First-principles data

When ZnNb2Se4 (C2/m) is calculated with r²SCAN, the minimum Zn–Se interatomic distance is 2.56 angstrom and the minimum Nb–Se interatomic distance is 2.58 angstrom.

When ZnGa4 (P-421c) is calculated with r²SCAN, the g(EF) is 0.35 per eV per atom.